{"formula": "zinc-blende InAs", "case": "Sc at the In position, neutral, 1e20 defects/cm³", "xc": "HSE06 (partly with r2SCAN force constants) + T-matrix and Boltzmann transport", "remark": "the same calculation in r2SCAN missed its lab check", "κL at 200 K [W m⁻¹ K⁻¹]": 23.8, "κL at 400 K [W m⁻¹ K⁻¹]": 13.2, "κL at 600 K [W m⁻¹ K⁻¹]": 8.94}
{"formula": "F_O in amorphous In-Ga-Zn-O (In:Ga:Zn = 1:1:2)", "case": "at an O site originally bonded to Ga at 1.79 Å, Ga at 1.85 Å, Zn at 1.94 Å, Fermi level at the conduction band minimum, against ½F2 and ½O2", "xc": "r2SCAN", "remark": "a learned potential made the glass; not checked against measurements; one site in one model; in a larger cell the conduction band may take its electrons", "E^f (q = -1) [eV]": 1.10}
{"formula": "clean Ru(0001)", "case": "reaction [C2F3O2]* + HfCl4 → Cl* + [C2F3O2]HfCl3* at a full inhibitor layer of CF3COOH (bound by CF3COOH → C2O2F3* + ½ H2; 6.3 per nm²), less one molecule per cell,, 1.57 nm² cell, gas at 10 Pa", "xc": "transition-state theory on optB88-vdW//r2SCAN+rVV10", "remark": "not checked against measurements; from a constrained structure, not a true saddle; the top may be a constrained point on the way into the layer; with estimated vibrations", "log10 of the rate constant from the adsorbed state in s⁻¹ at 250 °C": 1.3}
{"formula": "SiClF3 adsorbed on Ni-terminated δ-Ni2Si(100) (axes b < a < c)", "xc": "rev-vdW-DF2", "remark": "this method missed its lab check on binding energies", "adsorption Gibbs free energy ΔG_ads(T, p) at T = 200 °C and p = 10 Pa, harmonic approximation [eV]": 0.70, "adsorption Gibbs free energy ΔG_ads(T, p) at T = 300 °C and p = 10 Pa, harmonic approximation [eV]": 0.94, "adsorption Gibbs free energy ΔG_ads(T, p) at T = 400 °C and p = 10 Pa, harmonic approximation [eV]": 1.17}
{"formula": "amorphous In-Zn-O with In:Zn = 1:3", "case": "O atom (bonded to 1 In and 3 Zn; 3.71 Å from the defect) at interstitial H (charge +1; as a hydroxyl; nearest metals Zn at 2.3 Å, In at 2.7 Å, Zn at 2.7 Å, Zn at 2.8 Å and In at 2.8 Å)", "xc": "r2SCAN", "remark": "not checked against measurements; a learned potential made the glass; without the cell's charged background, about 0.2 eV higher per unit of positive charge; with the core hole its sign may differ", "initial-state contribution to the O 1s binding energy shift from the average over O atoms in the defect-free film [eV]": -0.03, "initial-state oxygen 1s core-electron binding energy minus that of the same atom without the defect [eV]": 0.25}
{"formula": "outward diffusion of O at the Ta(110) surface", "case": "1.6 O atoms/nm², from its most stable site up to 2.15 Å deep to that on the surface", "xc": "RPBE on rescaled rev-vdW-DF2 geometries", "overall energy barrier without zero-point correction [eV]": 0.10}
{"formula": "diamond-cubic Ge", "case": "As_i diffusion, path: the lowest for long-range travel, charge +1", "xc": "HSE06", "remark": "a rival form or path lies close; the same calculation in r2SCAN missed its lab check", "ΔP_min, lowest principal value of the transition-state elastic dipole tensor less the orientational average of the ground-state one (P > 0 for expansion) [eV]": -9.9, "middle principal value of the elastic dipole difference between the transition state and the orientational average of the ground state, positive for expansion [eV]": -1.0, "maximum eigenvalue of the elastic dipole difference P_saddle − ⟨Pgs⟩, with ⟨ ⟩ the average over orientations (positive = expansive) [eV]": 7.1}
{"formula": "amorphous In-Zn-O with In:Zn = 1:2", "case": "O atom (neighbours Zn at 1.98 Å (which has 4 O), Zn at 2.02 Å (4 O), Zn at 2.12 Å (4 O), In at 2.15 Å (5 O); 2.67 Å from the defect) at an O vacancy holding two H (charge +1; as two H on metals; the missing O was bonded to 1 In and 3 Zn; nearest metals Zn at 1.7 Å, In at 1.9 Å, Zn at 2.2 Å, Zn at 2.7 Å and In at 3.2 Å)", "xc": "LAK on r2SCAN geometries", "remark": "a learned potential made the glass; this form is never the stable one in HSE06", "¹⁷O a_iso [MHz]": -14.4, "oxygen-17 principal hyperfine parameter A of smallest magnitude [MHz]": -3.7, "¹⁷O hyperfine tensor eigenvalue of second-largest magnitude [MHz]": -3.9, "principal ¹⁷O HFCC (largest in magnitude) [MHz]": -35.6}
{"formula": "bare amorphous HfO2", "case": "etch step Cl2(g) → Cl (on 1 Hf and 1 O) + Cl (on 1 Hf) (Cl2 breaking its Cl-Cl bond), 1.19 nm² cell", "xc": "rev-vdW-DF2//r2SCAN+rVV10", "remark": "not checked against measurements; one patch of a glass that a learned potential made", "ΔE‡ relative to the adsorbed state [eV]": 0.09, "ETS − E_separated reactants [eV]": -0.64, "energy barrier for the back reaction [eV]": 0.58}
{"formula": "cubic diamond (C)", "case": "substitutional In", "xc": "G0W0@r2SCAN + r2SCAN relaxation energies", "remark": "not converged with the cell's size; the host's gap may be too narrow; not checked against measurements", "acceptor ionization energy (0/-) [eV]": 1.86}
{"formula": "nitrogen dangling bond backed by one aluminum and two gallium atoms in the vicinity of the Al2O3/Al0.25Ga0.75N(0001) interface", "case": "1.1 Å into the Al0.25Ga0.75N from interface 2, the N face, (000-1), of Al0.25Ga0.75N against Al2O3, total charge 0, reaction: N• + H2 → N-H + H", "xc": "r2SCAN", "remark": "one path at one site in one model; not checked against measurements", "energy of the final state with respect to the neutral dangling bond plus free H2 [eV]": 0.25, "ΔE_rxn (separated reactants → separated products) [eV]": -0.09}
{"formula": "o-Hf0.5Zr0.5O2(100) on a-SiO2", "case": "Zr atom (bonded to 7 O at 1.99 to 2.60 Å; 2.4 Å from the defect's centre; 3.9 Å into the orthorhombic Hf0.5Zr0.5O2 from the interface) at an O vacancy (charge +2; 1.8 Å into the orthorhombic Hf0.5Zr0.5O2 from the interface) in a stack", "xc": "HSE06 ΔSCF", "remark": "atoms' shifts narrowly missed their lab check; one small model of the interface; the alloy is an ordered stand-in", "core-level Zr 3d binding-energy shift (relative to the mean line inside the orthorhombic Hf0.5Zr0.5O2 without the defect) [eV]": 0.15}
{"formula": "baddeleyite (ZrO2)", "case": "interstitial F", "xc": "r2SCAN", "remark": "the guest may have taken a host atom's site", "nearest-neighbour F–Zr distance, charge state +3 [Å]": 2.19}
{"formula": "NiSi", "sg": "Pnma", "case": "random distribution of Si on the Ni sublattice, 12.0 per 100 lattice sites, or 24% of the Ni sites", "xc": "r2SCAN on PBEsol geometries", "remark": "many defects may have changed form on relaxing; a cell changed shape, which a film might not allow", "density of states at the Fermi level [states/(eV atom)]": 0.33}
{"formula": "interstitial O in a-InGaZnO4 cooled at a rate of 3 K ps⁻¹", "case": "at a site where it rests at charge 0 as a peroxide ion, with O bonded to Ga at 1.93 Å, Ga at 1.94 Å, and O bonded to In at 2.25 Å, Zn at 2.38 Å", "xc": "DD-PBE0", "remark": "a learned potential made the glass; not checked against measurements, and a related check on crystals missed; one site in one model", "E_CBM - E(0/2-) [eV]": 1.21, "E(0/2-) - E_VBM [eV]": 2.29}
{"formula": "AlCl adsorbate on the clean (111) surface of copper", "case": "coverage 1.14 per nm², intact", "xc": "vdW-DF2", "closest bonding distance of adsorbate Al to surface Cu [Å]": 2.46}
{"formula": "clean TiN(100)", "case": "reaction [C5H7O2]* + RuCp2 → C5H5* + [C5H7O2]Ru(C5H5)* (RuCp2 = bis(cyclopentadienyl)ruthenium) at a full inhibitor layer of acetylacetone (enol) (bound by Hacac → C5H7O2* + ½ H2; 3.4 per nm²), 1.78 nm² cell", "xc": "optB88-vdW//r2SCAN+rVV10", "remark": "not checked against measurements; from a constrained structure, not a true saddle", "energy of the transition state with respect to the separated reactants [eV]": 5.42, "ΔE‡ (from the adsorbed state) [eV]": 6.14}
{"formula": "amorphous Ga-Zn-O with Ga:Zn = 1:1", "case": "Ga atom (with a share of the trapped electrons; neighbours O at 1.83, 1.87 and 1.96 Å; nearest metal Ga at 2.48 Å; 2.41 Å from the defect) at an O vacancy holding one H (charge -1; as H on metal; the missing O was bonded to 2 Ga and 1 Zn; nearest metals Ga at 1.9 Å, Zn at 1.9 Å, Ga at 2.4 Å, Zn at 3.2 Å and Ga at 3.3 Å)", "xc": "HSE06 on r2SCAN geometries", "remark": "such values missed their lab check; a learned potential made the glass; metals trap two of the electrons, and in HSE06 such forms are almost never as stable as charge +1", "nuclear quadrupole coupling constant C_Q of ⁷¹Ga [MHz]": -23.0, "asymmetry parameter η of the electric field gradient tensor": 0.58}
{"formula": "alpha-GaN", "case": "Sb at the N position, net spin 2 μB at charge +2 and 1 μB at charge +1", "xc": "HISS", "remark": "the spin is unsure; such values missed their lab check", "emission bandwidth at 0 K for electron capture by a center of charge +2 [eV]": 0.39}
{"formula": "an isolated pair of neutral P and Ti atoms", "case": "lowest electronic state found, spin-unrestricted", "xc": "scalar-relativistic r2SCAN", "number of unpaired electrons (nα − nβ) at r = 1.3 Å": 3, "number of unpaired electrons (nα − nβ) at r = 1.4 Å": 3, "number of unpaired electrons (nα − nβ) at r = 1.5 Å": 3, "number of unpaired electrons (nα − nβ) at r = 1.6 Å": 1, "number of unpaired electrons (nα − nβ) at r = 1.8 Å": 1, "number of unpaired electrons (nα − nβ) at r = 2 Å": 1}
{"formula": "zinc-blende GeSi", "case": "S at the Ge position, ordered model, charge +1, 1 unpaired electron, no free-carrier scattering, 1e20 defects/cm³", "xc": "r2SCAN + T-matrix and Boltzmann transport", "remark": "this method missed its lab check on dopants that give free carriers; leaves out scattering by the defect's spin or reorientation; rough, as its electronic state depends on the k-points; the real, disordered material conducts heat much less well; its structure depends on the supercell's size", "lattice thermal conductivity κL at room temperature in the mass-only approximation for defect scattering [W m⁻¹ K⁻¹]": 96.1, "κ_lat at room temperature with the defect modeled as a pure force-constant perturbation [W m⁻¹ K⁻¹]": 45.7}
{"formula": "amorphous mixed oxide of indium, gallium and zinc in the atomic proportions 2:1:2", "case": "O atom (neighbours Ga at 1.84 Å (which has 5 O), Ga at 1.85 Å (4 O), Zn at 2.12 Å (5 O), Zn at 2.29 Å (5 O)), defect-free, quenched sample 4, 1 eV broadening, energy scale calibrated to ZnO's measured peak", "xc": "LAK with a full core hole on r2SCAN geometries", "remark": "not checked against measurements; a learned potential made the glass", "O K-edge XAS peak cross-section (1st of 2 peaks) [Mb]": 1.29, "O K-edge XAS peak cross-section (peak 2 of 2) [Mb]": 1.00}
{"formula": "polar orthorhombic (Pca21) Hf0.5Zr0.5O2", "case": "(001) film at +2% biaxial strain, one quasi-random Hf16Zr16O64 cell, lowest unconstrained path found for polarization reversal in 32 formula units", "xc": "PBEsol", "remark": "not checked against measurements; the path passes a structure below both polar states; its saddle is one of uniform reversal", "switching barrier Eb [meV per formula unit]": 17.5}
{"formula": "magnesium at the coincidence-lattice interface of rhodium (111) with the titanium-terminated (111) face of TiN", "case": "one solute atom per 1.00 nm², matched at 16:13 surface cells, rotated by 13.9°, TiN strained by -0.4% and -0.4%", "xc": "RPBE", "remark": "the same calculation in r2SCAN missed its lab check; an idealized interface, with no sites tried inside the TiN; the conductor would break within itself first", "change in ideal work of separation per segregant atom, Rice-Wang thermodynamic model, segregant on the TiN fracture surface (negative if embrittling) [eV]": 0.67}
{"formula": "MgRuSn4", "sg": "I4/mcm", "case": "r2SCAN structure", "xc": "LAK + Boltzmann transport with a constant relaxation time", "remark": "the same calculation in r2SCAN missed its lab check on Hall coefficients for a constant mean free path; the mean Hall coefficient's sign depends on the scattering that is assumed; so anisotropic that a polycrystal's value can lie far from the mean", "ordinary low-field Hall coefficient RH for B ∥ a at 295 K (negative for electrons) [×10⁻¹⁰ m³/C]": 18.7, "ordinary Hall resistivity per unit field ρH/B at 295 K for weak B along c (negative for electron-like conduction) [×10⁻¹⁰ m³/C]": 23.5, "direction-averaged ordinary low-field Hall coefficient RH at 295 K (negative for electrons) [×10⁻¹⁰ m³/C]": 20.3}
{"formula": "H_i in a-In-Ga-O (In:Ga = 1:1)", "case": "charge -1, with H bonded to Ga at 1.64 Å, In at 1.80 Å, and 2.31 Å from the nearest O", "xc": "r2SCAN", "remark": "a learned potential made the glass; this method's wavenumbers just missed their lab check", "frequency of the highest harmonic H mode [cm^-1]": 2031, "net charge on H by Bader partitioning [e]": -0.45}
{"formula": "Mg-doped wurtzite BeO with Mg on 4.17% of cation sites", "case": "stress-free, one quasi-random Be46Mg2O48 cell", "xc": "r2SCAN", "remark": "not checked against measurements", "open-circuit longitudinal sound velocity along the c axis [km s⁻¹]": 12.34}
{"formula": "gas-phase silylation reaction SiH2I2 + SiH4 → SiH3SiHI2 + H2", "xc": "transition-state theory with Eckart tunneling on ωB97M-V//ωB97X-D3(BJ)", "remark": "not checked against measurements", "decadic logarithm of the fraction of reactive collisions in the infinite-pressure limit at 100 °C": -41.6, "decadic logarithm of the fraction of reactive collisions in the infinite-pressure limit at 200 °C": -33.7, "decadic logarithm of the fraction of reactive collisions in the infinite-pressure limit at 300 °C": -28.5, "decadic logarithm of the fraction of reactive collisions in the infinite-pressure limit at 400 °C": -24.8}
{"formula": "TaSi2", "sg": "P6_222", "case": "freestanding 0.44 nm thick membrane with (0001) surface orientation, made, 2 atomic layers, 300 K, current along [10-10]", "xc": "PBEsol + non-self-consistent spin-orbit coupling on rescaled r2SCAN geometries", "remark": "not checked against measurements", "ballistic conductance per unit width [G₀/nm]": 4.24, "ballistic conductance normalised to cross-sectional area [×10¹⁵ S/m²]": 0.754, "Sharvin conductance per unit area relative to the bulk value": 2.10, "electrical conductivity normalized to the bulk value for the same constant relaxation time": 2.52}
{"formula": "adsorbate-free α-Al2O3(0001)", "case": "ordered monolayer of the amine C8H19N (R-NH2 → RNH2*, R = octyl), 2.56 molecules per nm², 1 per cell", "xc": "BEEF-vdW on rev-vdW-DF2 geometries", "remark": "not checked against measurements", "per-molecule reaction energy ΔEr (from the uncoated surface and gaseous reactant, ΔEr < 0 favorable) [eV]": -2.09}
{"formula": "antimonselite (Sb2Se3)", "case": "Zn at the Sb position, on the 4c site with 6 Se neighbours at a mean 2.95 Å, with the pure elements as reservoirs", "xc": "r2SCAN+rVV10 with HSE06 band edges", "remark": "not checked against measurements", "formation energy with the Fermi level at midgap [eV]": -0.26, "ground-state defect charge for EF − EV = Eg/2 [e]": -1}
{"formula": "rutile polymorph of TiO2", "case": "(110) film at +0.5% biaxial strain, space group Imma, the ideal rutile cell's axes a ≤ b, single domain at 0 K and fixed strain", "xc": "LDA", "remark": "the same calculation in r2SCAN+rVV10 missed its lab check; its symmetry isn't settled; undoped rutile TiO2 comes out much too soft", "⟨εs⟩": 348, "static dielectric constant perpendicular to the film": 171, "zero-frequency relative permittivity along a": 244, "b-axis static k value": 244, "c-axis static dielectric constant": 560}